formula	symmetry	case	method	remark	result
MgFeF4	C2/c, #15	Cl on the F site (next to 1 Fe and 2 Mg), 1 out of 16	r²SCAN	-	net spin magnetic moment per cell 16 Bohr magnetons; largest atomic spin magnetic moment 3.566 Bohr magnetons
Hf3TiO8	P-43m, #215	F on the O site (3-fold site), 1 out of 16	TM	-	net spin magnetic moment per cell 1 Bohr magnetons; largest atomic spin magnetic moment 0.462 Bohr magnetons
V2O5	P2_1/c, #14	N on the O site (site 3 of 3), dopant: N, 5%	vdW-DF2	-	net spin magnetic moment per cell 1 Bohr magnetons; largest atomic spin magnetic moment 0.733 Bohr magnetons
In3Ga4P4As3	R3m, #160	Sn on the P site (next to 4 In), 1 out of 12	GGA-PBEsol	doubtful: it relaxed to a cell whose proportions differ from the given one's by over 8%	net spin magnetic moment per cell 0.551 Bohr magnetons; largest atomic spin magnetic moment 0.065 Bohr magnetons
RuAl2	I4/mmm, #139	Pb on the Ru site, dopant: Pb, 4.17%	r²SCAN	doubtful: the moment doesn't fit the electron count, so bands are partly filled on this k-mesh	net spin magnetic moment per cell 1.007 Bohr magnetons; largest atomic spin magnetic moment 0.083 Bohr magnetons
La2Zr2O7	Fd-3m	Au substituting for Zr, 1 in 8	r²SCAN	-	net spin magnetic moment per cell 1 Bohr magnetons; largest atomic spin magnetic moment 0.362 Bohr magnetons
delafossite CuAlO2	R-3m	Sb substituting for Cu, 1 in 13	TM	-	net spin magnetic moment per cell 1.999 Bohr magnetons; largest atomic spin magnetic moment 0.323 Bohr magnetons
La2PbSnO6	R3, #146	N on the O site (3-fold site), 1 out of 24	GGA-PBEsol	-	net spin magnetic moment per cell 1 Bohr magnetons; largest atomic spin magnetic moment 0.255 Bohr magnetons
YIrZn4	F-43m, #216	neutral Ir vacancy defect, periodic cell with 24 atoms	r²SCAN+rVV10	doubtful	net spin magnetic moment per cell 0.978 Bohr magnetons
Cd4Zn2S5Se	P3m1, #156	Sb on the Cd site (site 1 of 4), 1 out of 12	r²SCAN	doubtful: the moment doesn't fit the electron count, so bands are partly filled on this k-mesh	net spin magnetic moment per cell 0.779 Bohr magnetons; largest atomic spin magnetic moment 0.202 Bohr magnetons
K3NaP2O6F2	P-3m1, #164	neutral native P interstitial, periodic cell with 42 atoms	SCAN+rVV10	-	net spin magnetic moment per cell 1 Bohr magnetons; largest atomic spin magnetic moment 0.146 Bohr magnetons
ReAgF6	R-3, #148	Fe on the Re site, 1 out of 4	HSE12s	-	net spin magnetic moment per cell 9 Bohr magnetons; largest atomic spin magnetic moment 4.293 Bohr magnetons
Na2PbMnBr6	R3, #146	S on the Br site (site 1 of 2), 1 out of 18	LDA	-	net spin magnetic moment per cell 14 Bohr magnetons; largest atomic spin magnetic moment 4.764 Bohr magnetons
Al2B4N5As	R3, #146	neutral N vacancy defect (site 2 of 3), periodic cell with 48 atoms	r²SCAN	-	net spin magnetic moment per cell 1 Bohr magnetons; largest atomic spin magnetic moment 0.119 Bohr magnetons
Co2B2O5	P-1, #2	N on the O site (site 5 of 5), 1 out of 20	r²SCAN+rVV10	-	net spin magnetic moment per cell 25 Bohr magnetons; largest atomic spin magnetic moment 2.741 Bohr magnetons
beta-Y2Si2O7	-	Ca on the Y site, 1 out of 6	BLYP	-	net spin magnetic moment per cell 0.983 Bohr magnetons; largest atomic spin magnetic moment 0.255 Bohr magnetons
Ga2Te5	I4/m, #87	Pb on the Ga site, 1 out of 16	LDA	doubtful	net spin magnetic moment per cell 0.002 Bohr magnetons; largest atomic spin magnetic moment 0.000 Bohr magnetons
1T-VS2	P-3m1	Te substituting for V, 25% Te	HSE12s	-	net spin magnetic moment per cell 4.101 Bohr magnetons; largest atomic spin magnetic moment 1.806 Bohr magnetons
HNiOCl	Cm, #8	Sb on the Ni site, 1 out of 9	BEEF-vdW	-	net spin magnetic moment per cell 15 Bohr magnetons; largest atomic spin magnetic moment 1.498 Bohr magnetons
Ni3In	P63/mmc	V substituting for In, 1 in 6	GGA-PBEsol	-	net spin magnetic moment per cell 0.000 Bohr magnetons; largest atomic spin magnetic moment 0.000 Bohr magnetons
CsRbAg2ZrTe4	P2, #3	neutral Ag on the Zr site, periodic cell with 36 atoms	r²SCAN+rVV10	doubtful: the moment doesn't fit the electron count, so bands are partly filled on this k-mesh	net spin magnetic moment per cell 2.75 Bohr magnetons; largest atomic spin magnetic moment 0.310 Bohr magnetons
Ag2CdSiSSe3	Cm, #8	Sb on the Cd site, 1 out of 4	GGA-PBEsol	doubtful	net spin magnetic moment per cell 0.250 Bohr magnetons; largest atomic spin magnetic moment 0.073 Bohr magnetons
Ba4Ta2O9	P63/m	P substituting for O (4-fold site), 1 in 18	GGA-PBEsol	-	net spin magnetic moment per cell 1 Bohr magnetons
LuO2	C2/m, #12	Ti on the Lu site, 1 out of 8	r²SCAN+rVV10	-	net spin magnetic moment per cell 1 Bohr magnetons; largest atomic spin magnetic moment 0.247 Bohr magnetons